Simulation summary

Hf_Si-Hf_Si in β-Si3N4 (charge -1, spin 1/2, about C1 symmetry, nucleus: Si with 4 N at 1.68 to 1.75 Å, 3.0 Å from the atom with the most spin) was studied in HSE06 (remark: the isotropic part lacks core polarization), where its weakest principal silicon-29 hyperfine coupling equals 0.01 MHz, its intermediate-magnitude principal value of the ²⁹Si hyperfine tensor equals 0.38 MHz and its largest-magnitude principal value of the ²⁹Si hyperfine tensor equals -8.71 MHz. N_C-B_C in zinc-blende SiC (3C polytype, charge +1, spin 1/2, about Cs symmetry, nucleus: Si with 3 C at 1.87 to 1.90 Å and 1 B at 1.98 Å, 1.98 Å from the atom with the most spin, mean of 2 alike) was studied in HSE06 (remark: the isotropic part lacks core polarization), where its weakest principal silicon-29 hyperfine coupling equals -0.51 MHz, its intermediate-magnitude principal value of the ²⁹Si hyperfine tensor equals -2.40 MHz and its largest-magnitude principal value of the ²⁹Si hyperfine tensor equals -53.9 MHz.